Simulation summary

crystal, system, theory, remark, result
amorphous InGaZnO4, "Ga atom (bonded to 5 O; 3.28 Å from the defect) at an O vacancy holding one H (charge -1; as H on metal; the missing O was bonded to 3 In and 1 Zn; nearest metals Zn at 1.5 Å, Zn at 1.7 Å, Zn at 1.8 Å, Zn at 2.4 Å and Zn at 3.2 Å)", DFT-r2SCAN, "such values missed their lab check; a learned potential made the glass; metals trap two of the electrons, and in HSE06 such forms are almost never as stable as charge +1; includes a lasting rearrangement of the glass", quadrupole coupling C_Q of ⁷¹Ga -19.2 MHz; field-gradient asymmetry η 0.14
amorphous Ga2O3, "Ga atom (bonded to 5 O; 3.71 Å from the defect) at interstitial H (charge -1; as H on metal; nearest metals Ga at 1.6 Å, Ga at 2.8 Å, Ga at 2.9 Å, Ga at 3.0 Å and Ga at 3.2 Å)", LAK on r2SCAN geometries, "such values missed their lab check; a learned potential made the glass; usually not the lowest form at this charge; the sign means little, as η is near 1", quadrupole coupling C_Q of ⁷¹Ga 19.7 MHz
amorphous 1:3:2 indium-gallium-zinc oxide, "Ga atom (bonded to 5 O; to 4 O without the defect; 3.51 Å from the defect) at an O vacancy (charge +2; the missing O was bonded to 3 Ga; nearest metals Ga at 1.7 Å, Ga at 1.9 Å, Zn at 3.1 Å, Zn at 3.3 Å and Ga at 3.4 Å)", DFT-r2SCAN, such values missed their lab check; a learned potential made the glass; includes a lasting rearrangement of the glass, quadrupole coupling C_Q of ⁷¹Ga -11.9 MHz; field-gradient asymmetry η 0.75